Calculated properties

With HSE, we obtain for Fe substituting for Pt (12-fold site) in TiPt2CuAl2 (P2/m) (1 in 12) an average DOS within approximately ±0.4 eV of the Fermi level of 0.274 states/eV per atom, a spin polarization ratio near the Fermi energy of -4.98 % and a largest local spin magnetic moment μ_spin of 3.342 Bohr magnetons.
With HSE, we obtain for a Pt-for-Cu substitution (site 2 of 2) in SrCu (#194) (1 in 16) an average DOS within approximately ±0.4 eV of the Fermi level of 0.469 states/eV per atom.
With GGA-PBEsol, we obtain for a neutral vacant Ni site (5-fold site) in Y2MnNi3Ga4 (#115) (30-atom cell) an average DOS within approximately ±0.4 eV of the Fermi level of 0.674 states/eV per atom, a spin polarization ratio near the Fermi energy of -10.73 %, a cell spin magnetic moment of 7.704 Bohr magnetons and a largest local spin magnetic moment μ_spin of 2.775 Bohr magnetons.
Calculations on neutral Ga on the Ir site (site 3 of 3) in Ca2Ir4ZnGa3 (#115) (30-atom cell) with HSE yield an average DOS within approximately ±0.4 eV of the Fermi level of 0.323 states/eV per atom.
Calculations on TiPd14Sn (#123) with rev-vdW-DF2 yield an average DOS within approximately ±0.4 eV of the Fermi level of 1.021 states/eV per atom.
With TM, we obtain for CeMnSi (#129) an average DOS within approximately ±0.4 eV of the Fermi level of 1.791 states/eV per atom.
Calculations on a Sr-for-Ba substitution in Ba3MnN3 (#176) (1 in 12) with HSE (remark: doubtful: the cell isn't fully relaxed) yield an average DOS within approximately ±0.4 eV of the Fermi level of 0.112 states/eV per atom, a spin polarization ratio near the Fermi energy of 46.98 %, a cell spin magnetic moment of 8 Bohr magnetons and a largest local spin magnetic moment μ_spin of 1.916 Bohr magnetons.
Calculations on neutral Ti on the Ru site (site 2 of 2) in Ti8Ru3Pd (#123) (48-atom cell) with GGA-PBEsol yield an average DOS within approximately ±0.4 eV of the Fermi level of 0.950 states/eV per atom.
With r²SCAN, we obtain for YPdGa (#62) an average DOS within approximately ±0.4 eV of the Fermi level of 0.565 states/eV per atom.
Calculations on a neutral Rh interstitial in LaRhAl11 (P-1) (26-atom cell) with r²SCAN yield an average DOS within approximately ±0.4 eV of the Fermi level of 0.361 states/eV per atom.
With r²SCAN+SOC, we obtain for a Ge-for-In substitution in Y6PtIn2 (#189) (1 in 6) an average DOS within approximately ±0.4 eV of the Fermi level of 1.185 states/eV per atom.
Calculations on Ti3Si (Pm-3n) with MS-PBEl yield an average DOS within approximately ±0.4 eV of the Fermi level of 1.356 states/eV per atom.